First-principles data

r2SCAN+U gives NiSb2O4 (space group P42/mbc) (species: O2) an energy given off on taking up O2 of 4.43 eV per molecule and a mass that the first step takes up as O2 of 8.7 %.
r2SCAN gives tetragonal ZrAl3 (species: O2) an energy given off on taking up O2 of 10.65 eV per molecule and a mass that the first step takes up as O2 of 13.9 %.
r2SCAN predicts that Sc3AlN (space group Pm-3m) (species: O2) has an energy given off on taking up O2 of 12.27 eV per molecule and a mass that the first step takes up as O2 of 18.2 %.
r2SCAN gives Co2B (space group I4/mcm) (species: O2) an energy given off on taking up O2 of 7.71 eV per molecule and a mass that the first step takes up as O2 of 18.7 %.
r2SCAN+U gives CaCrP2O7 (space group P-1) (species: O2) an energy given off on taking up O2 of 6.34 eV per molecule and a mass that the first step takes up as O2 of 3.0 %.